Task: estimate the r2SCAN+rVV10 result for amorphous ZnO-Ga2O3-SiO2-SnO2 (molar ratio 45.5:13.6:23.9:17) (remark: a learned potential made the glass).
Answer: mass density ρm 4.84 g/cm^3

Q: What does a learned potential give for amorphous Si0.85Sc0.15O1.24N0.46?
A: The dens. is 2.670 g/cm^3, the number density is 76.268 atoms/nm³ and the mean cation coordination number is 4.199.

Task: estimate the r2SCAN meta-GGA result for Fe43Co32B25 glass (remark: a learned potential made the glass).
Answer: dens. 7.660 g/cm^3, average coordination number 12.155, mean bond length 2.424 Å and E_form -0.020 eV per atom

Task: estimate the r2SCAN+rVV10 result for amorphous Sb33Ge30S37 (remark: a learned potential made the glass).
Answer: mass density ρm 4.57 g/cm^3

Q: What does r2SCAN+rVV10 give for amorphous In30Si28Ga22Zn20 oxide (remark: a learned potential made the glass)?
A: The dens. is 4.910 g/cm^3, the Young's modulus of elasticity is 96.397 GPa, the mean cation coordination number is 4.677, the mean bond length is 1.941 Å and the E_form is -2.176 eV per atom.

Task: estimate the r2SCAN+rVV10 result for amorphous SiO2-Al2O3-ZrO2 (molar ratio 67.1:22:11) (remark: a learned potential made the glass).
Answer: mass density ρm 2.68 g/cm^3

Q: What does r2SCAN+rVV10 give for amorphous In0.62Sn0.38O1.69 (remark: a learned potential made the glass)?
A: The mass density ρm is 6.80 g/cm^3.

Q: What does r2SCAN+rVV10 give for amorphous ZrO2-Al2O3-Ta2O5 (molar ratio 69.3:23.5:7.2) (remark: a learned potential made the glass)?
A: The mass density ρm is 5.19 g/cm^3.

Q: What does r2SCAN+rVV10 give for amorphous HfO2-Al2O3-ZrO2 (molar ratio 46.4:19:34.5) (remark: a learned potential made the glass)?
A: The mass density ρm is 6.63 g/cm^3.

Task: estimate the r2SCAN meta-GGA result for Fe62P21Si17 glass (remark: a learned potential made the glass).
Answer: dens. 6.515 g/cm^3, average coordination number 11.285, mean bond length 2.526 Å and E_form -0.135 eV per atom

Q: What does r2SCAN+rVV10 give for amorphous La2O3-Y2O3-HfO2-ZrO2 (molar ratio 39.1:17.2:25:18.8) (remark: a learned potential made the glass)?
A: The dens. is 6.411 g/cm^3, the Young's modulus of elasticity is 102.103 GPa, the mean cation coordination number is 6.454, the mean bond length is 2.339 Å and the E_form is -3.744 eV per atom.

Q: What does r2SCAN+rVV10 give for amorphous Al2O3-SiO2-SrO (molar ratio 30.7:43.1:26.1) (remark: a learned potential made the glass)?
A: The dens. is 3.028 g/cm^3, the Young's modulus of elasticity is 79.334 GPa, the mean cation coordination number is 4.610, the mean bond length is 1.970 Å and the E_form is -3.185 eV per atom.

Task: estimate the r2SCAN+rVV10 result for amorphous Te46Ge30Sb16As8 (remark: a learned potential made the glass).
Answer: dens. 5.588 g/cm^3, Young's modulus of elasticity 25.508 GPa, average coordination number 2.883, mean bond length 2.727 Å and E_form 0.058 eV per atom

Q: What does r2SCAN+rVV10 give for amorphous Ta2O5-Ga2O3-BaO (molar ratio 58.8:16.7:24.6) (remark: a learned potential made the glass)?
A: The mass density ρm is 7.12 g/cm^3.

Task: estimate the r2SCAN+rVV10 result for amorphous HfO2-MgO (molar ratio 50:50) (remark: a learned potential made the glass).
Answer: mass density ρm 6.98 g/cm^3

Task: estimate the r2SCAN+rVV10 result for amorphous In64Zn36 oxide (remark: a learned potential made the glass).
Answer: dens. 6.553 g/cm^3, Young's modulus of elasticity 101.559 GPa, mean cation coordination number 5.118, mean bond length 2.111 Å and E_form -1.697 eV per atom

Q: What does a learned potential give for amorphous S53As36Sb11?
A: The dens. is 3.410 g/cm^3, the number density is 35.804 atoms/nm³ and the average coordination number is 2.482.

Task: estimate the r2SCAN+rVV10 result for amorphous Al2O3-doped SnO2 (12.4 mol% Al2O3) (remark: a learned potential made the glass).
Answer: mass density ρm 5.98 g/cm^3

Task: estimate the r2SCAN+rVV10 result for amorphous Sb47Te30Ge23 (remark: a learned potential made the glass).
Answer: mass density ρm 5.83 g/cm^3

Task: estimate the r2SCAN+rVV10 result for amorphous Al66Ta21Hf13 oxide (remark: a learned potential made the glass).
Answer: mass density ρm 5.65 g/cm^3

Task: estimate the r2SCAN+rVV10 result for amorphous In36Zn36Ge28 oxide (remark: a learned potential made the glass).
Answer: dens. 5.785 g/cm^3, Young's modulus of elasticity 91.834 GPa, mean cation coordination number 4.821, mean bond length 2.009 Å and E_form -1.723 eV per atom

Q: What does r2SCAN+rVV10 give for amorphous La2O3-Al2O3 (44 mol% Al2O3, balance La2O3) (remark: a learned potential made the glass)?
A: The mass density ρm is 5.13 g/cm^3.

Q: What does r2SCAN+rVV10 give for amorphous HfO2-ZrO2-MgO (molar ratio 69:16:15) (remark: a learned potential made the glass)?
A: The dens. is 8.257 g/cm^3, the Young's modulus of elasticity is 148.539 GPa, the mean cation coordination number is 6.282, the mean bond length is 2.102 Å and the E_form is -3.640 eV per atom.

Task: estimate the r2SCAN+rVV10 result for amorphous Zn62Ga38 oxide (remark: a learned potential made the glass).
Answer: mass density ρm 5.37 g/cm^3

Q: What does a learned potential give for amorphous Si65Y21Ta14 oxynitride with 11% N?
A: The dens. is 3.753 g/cm^3, the number density is 70.600 atoms/nm³ and the mean cation coordination number is 4.671.

Task: estimate the r2SCAN+rVV10 result for amorphous Y2O3-doped ZrO2 (10.5 mol% Y2O3) (remark: a learned potential made the glass).
Answer: mass density ρm 5.43 g/cm^3

Q: What does r2SCAN+rVV10 give for amorphous Te55Ga27Sb10Ge8 (remark: a learned potential made the glass)?
A: The dens. is 5.448 g/cm^3, the Young's modulus of elasticity is 26.915 GPa, the average coordination number is 3.073, the mean bond length is 2.705 Å and the E_form is -0.171 eV per atom.

Task: estimate the a learned potential result for amorphous Si19As7Se48.1Te25.9.
Answer: dens. 4.012 g/cm^3, number density 29.602 atoms/nm³ and average coordination number 2.474

Q: What does r2SCAN+rVV10 give for amorphous Al0.59Sc0.41O1.33N0.12 (remark: a learned potential made the glass)?
A: The dens. is 3.477 g/cm^3, the Young's modulus of elasticity is 154.742 GPa, the mean cation coordination number is 5.061, the mean bond length is 1.961 Å and the E_form is -3.302 eV per atom.

Q: What does r2SCAN meta-GGA give for amorphous Fe53B33Co14 (remark: a learned potential made the glass)?
A: The dens. is 7.256 g/cm^3, the average coordination number is 11.875, the mean bond length is 2.382 Å and the E_form is -0.038 eV per atom.

Q: What does r2SCAN+rVV10 give for amorphous Na2O/ZnO-doped SiO2 (8.1 mol% Na2O and 5.4 mol% ZnO) (remark: a learned potential made the glass)?
A: The dens. is 2.424 g/cm^3, the Young's modulus of elasticity is 59.672 GPa, the mean cation coordination number is 4.188, the mean bond length is 1.796 Å and the E_form is -2.862 eV per atom.

Q: What does r2SCAN+rVV10 give for amorphous Ga52In39Sn9 oxide (remark: a learned potential made the glass)?
A: The dens. is 6.020 g/cm^3, the Young's modulus of elasticity is 114.665 GPa, the mean cation coordination number is 5.093, the mean bond length is 2.020 Å and the E_form is -1.890 eV per atom.